Computed values

Crystal	Space group	Method	Total magnetic moment per atom [μB per atom]
Ga2Al4O9	C2/m	r2SCAN meta-GGA	0.00
SrCuMn2O6	C2/m	DFT (PBE)	0.00
CuAl2PN4	I-4	r2SCAN meta-GGA	0.00
RbOsOF4	P4/m	r2SCAN meta-GGA	0.00
Ba4Nb2O9	Cm	r2SCAN meta-GGA	0.00
Li4Sc5Pd4	I4/mmm	DFT (PBE)	0.00
Sr2RhAs	Cmcm	r2SCAN meta-GGA	0.00
Li8SnAs	P6/mmm	DFT (PBE)	0.00